DFT results

formula  symmetry  case  method  surface energy σ [J m⁻²]
Ba2NH  P-3m1  (11-20) slab, 5.8 Å slab  r2SCAN  0.6